Simulation summary

r2SCAN predicts that glassy Hf–Si–Al–La–O (16.8 at.% Hf, 7.7 at.% Si, 7.4 at.% Al, 3.2 at.% La and 64.9 at.% O) (remark: a learned potential made the glass) has an ε(0) of 13.153.
r2SCAN gives glassy Hf–Y–Ta–Zr–O (13 at.% Hf, 7.7 at.% Y, 7.3 at.% Ta, 5.3 at.% Zr and 66.6 at.% O) (remark: a learned potential made the glass) an ε(0) of 20.350.